wurtzite ZnO (P63mc), N on O's site, charge 0, spin 1/2, about Cs symmetry, nucleus: Zn with 3 O at 1.95 to 1.99 Å and 1 N at 1.98 Å, 1.98 Å from the atom with the most spin, mean of 2 alike
functional: DFT-HSE06
remark: its structure isn't quite that of the measured centre; the isotropic part lacks core polarization
principal component of A(⁶⁷Zn) with the smallest absolute value: 6.47 MHz
intermediate-magnitude principal value of the ⁶⁷Zn hyperfine tensor: -8.54 MHz
principal component of A(⁶⁷Zn) with the largest absolute value: -10.4 MHz